Computed values

| Crystal | Symmetry | Functional | Remark | Result |
|---|---|---|---|---|
| ErNiSi₃ | Cmmm, no. 65 | r2SCAN | - | bulk elastic modulus 132 GPa |
| Cl₆CrCsPu | C2, no. 5 | r²SCAN+U | - | magnitude of the Cr quadrupole coupling constant 23.0 MHz; highest-frequency Cr NQR line 11.5 MHz |
| Ca₆SrZn₂ | C2/m, no. 12 | r2SCAN | metallic, and in good metals electrons carry most of the heat | K/μ 1.63; speed of longitudinal sound waves 4.00 km s⁻¹; transverse speed of sound 2.33 km s⁻¹; average sound velocity 2.58 km s⁻¹; θD 233 K; κL,min 0.44 W/m-K |
| B₆Fe₃Y₄ | C2/m, no. 12 | r2SCAN | - | 4d-projected local density of states at the Fermi level per eV per yttrium atom 0.32; 3d-projected local density of states at the Fermi level per eV per iron atom 0.50; 2p-projected local density of states at the Fermi level per eV per boron atom 0.066 |
| Ca₂Ir₄MgSn₃ | P4̄m2, no. 115 | r2SCAN | - | 5d-projected electron count per Ir site in the occupied bands 8.4; occupied Ir 5d band center relative to the Fermi level -2.35 eV; 5s-projected electron count per Sn site in the occupied bands 1.5; occupied Sn 5s band center relative to the Fermi level -8.15 eV; 5p-projected electron count per Sn site in the occupied bands 3.0; occupied Sn 5p band center relative to the Fermi level -3.56 eV |
| cryolite-type sodium hexafluorochromate(III) | - | r²SCAN+U | - | stiffness matrix element C46 -1.8 GPa |
| O₇P₂Y | Pa3̄, no. 205 | r2SCAN | - | V/N 17.2 Å^3/atom |
| Br₈Na₂NpPb | P2/m, no. 10 | r²SCAN+U | - | abs(m_spin) on Np (SOC) 2.85 μ_B; total spin magnetic moment with spin-orbit coupling 2.88 μB per formula unit |